Simulation summary

Task: estimate the ωB97M-V//r2SCAN+rVV10 result for GeH4 adsorbed on bare GaN(10-10) (coverage 1.01 per nm², reacted: split into GeH3 (on N) and H (on Ga), 1 Ge-H bond opened) (remark: not checked against measurements; other products may be lower).
Answer: energy change on reactive adsorption of the gas-phase molecule (negative if exothermic) -2.08 eV